We ran DFT (r2SCAN) on Co substituting for Hf in Hf2S (P6_3/mmc) (substitution level 1/16) and found that its mean density of states in a window of roughly ±0.4 eV centred on EF is 0.309 states/eV per atom, its spin polarization P close to the Fermi level is -0.74 %, its total spin magnetic moment of the cell is 2.143 μ_B and its maximum atom-resolved spin moment is 1.908 μ_B.
We ran DFT (PBEsol) on Pt5Ta4Zn (P4/mmm) and found that its mean density of states in a window of roughly ±0.2 eV centred on EF is 0.467 states/eV per atom, its GH is 122.5 GPa, its aggregate Young's modulus Y (VRH) is 316.1 GPa, its elastic constant C11 is 473.3 GPa, its elastic constant C12 is 109.2 GPa and its elastic constant C13 is 175.1 GPa.
When Te substituting for As in rock-salt AsIn (substitution level 1/16) is calculated with hybrid DFT (HSE06) (remark: doubtful: it includes the strain energy of another functional's geometry), the substitution energy E_sub is -0.5 eV.
We ran r2SCAN+rVV10 on Ge substituting for Ga (site 2 of 2) in α′-Ga2S3 (Cc) (substitution level 1/12) (remark: doubtful: a missing or small moment may come from starting with too little spin, or none) and found that its substitution energy E_sub is 2.3 eV.
We ran MS1 on the neutral Te vacancy (site 1 of 3) in ordered In0.5Ga0.5Se0.25Te0.75 (P3m1) (supercell size: 32 atoms, reference: pure elements) (remark: doubtful: it includes the strain energy of another functional's geometry) and found that its defect formation energy is 2.0 eV.
When Cu substituting for Pt in BaGe3Pt (I4mm) (substitution level 1/5) is calculated with DFT (r2SCAN), the mean density of states in a window of roughly ±0.4 eV centred on EF is 0.319 states/eV per atom.
We ran DFT (r2SCAN) on the Au2GaLaSi (100) surface (P4/nmm) (4.3-Å-thick slab) and found that its surface energy σ is 1.2 J/m^2.
When ordered PbSn2Zn0.5Hg0.5Se4 (C2/m) is calculated with DFT (r2SCAN), the average distance from Hg to its 6 nearest neighbors is 2.978 Å and the average distance from Zn to its 6 nearest neighbors is 2.835 Å.